DFT results

| Formula | Symmetry | Case | Method | E_vac − EF [eV] |
|---|---|---|---|---|
| MgLaRhSi2(100) surface | I-4m2, No. 119 | film thickness 4.1 Å | HISS | 2.9 |